{"formula": "ordered Zr0.75Ti0.25Sb", "sg": "P-6m2, no. 187", "case": "50% unlike-species pairs, P-6m2 ordering", "xc": "MACE-MPA-0 (machine-learned potential)", "E_form [eV/atom]": -0.60}
{"formula": "MgLi2PbS4", "sg": "I-42m, no. 121", "xc": "DFT-PBEsol", "elastic tensor component C13 [GPa]": 31.61, "elastic tensor component C33 [GPa]": 44.54, "elastic tensor component C44 [GPa]": 19.82, "νH": 0.334, "vL (polycrystal) [km s⁻¹]": 4.091, "transverse sound velocity vt of the polycrystalline aggregate [km s⁻¹]": 2.042}